Computed values

The band of the antisymmetric Hf-Cl stretch of Cl bonded to Hf (one mode per cell) at the reacting site after the step Mg-O-H* + HfCl4 → Mg-O-HfCl3* + HCl (earlier: MgCp2 binds at O-H and loses Cp as CpH, then H2O replaces the grafted group's Cp with OH, releasing CpH) on α-cristobalite SiO₂(101) with a single-silanol density of 4.9 nm⁻² (1.6 nm² cell) was studied in r2SCAN+rVV10 (remark: such values missed their lab check in r2SCAN+rVV10; the product may have lower forms; less sure, as it couples to atoms that were held), where its harmonic wavenumber equals 385 cm-1 and its harmonic wavenumber with D in place of H equals 384 cm-1. Cl on O's site next to Li on Ga's site in beta-Ga2O3 in C2/m (charge 0, spin 1/2, on the Ga site with 4 O at a mean 1.84 Å and the O site with 3 Ga at a mean 1.91 Å, about C1 symmetry, nucleus: Li with 3 O at 1.78 to 1.88 Å and 1 Cl at 2.27 Å, part of the defect, 1.88 Å from the atom with the most spin) was studied in r2SCAN on HSE06 geometries, where its isotropic ⁷Li hyperfine coupling a equals -3.52 MHz, its axial ⁷Li hyperfine coupling b (A∥ = a + 2b) equals 2.66 MHz and its net spin on the atom (in its Voronoi cell) equals -0.005 electrons.